First-principles data

1. Co2Pt3Cu [P4/mmm, No. 123]: EAM (force field) (remark: without LO-TO splitting) highest optical phonon frequency at Γ 245 1/cm
2. MnPSe4 [C2/m]: rVV10 (remark: without LO-TO splitting) highest optical phonon frequency at Γ 337 1/cm
3. NiSiP2 [P3m1]: PBEsol (remark: without LO-TO splitting) highest optical phonon frequency at Γ 540 1/cm
4. Ag5Cu2 [R-3m, No. 166]: EAM (force field) (remark: without LO-TO splitting) highest optical phonon frequency at Γ 231 1/cm
5. La3Au2As4 [C2/m, No. 12]: PBEsol (remark: without LO-TO splitting) highest optical phonon frequency at Γ 205 1/cm
6. Ba3Sr2Pt [Immm]: PBEsol (remark: without LO-TO splitting) highest optical phonon frequency at Γ 106 1/cm
7. Fe3Co2Pt [P-3m1, No. 164]: SevenNet-l3i5 (machine-learned potential) (remark: without LO-TO splitting) highest optical phonon frequency at Γ 296 1/cm
8. Sc4GaC2Sb [P-6m2, No. 187]: MACE-MPA-0 (machine-learned potential) (remark: without LO-TO splitting) highest optical phonon frequency at Γ 442 1/cm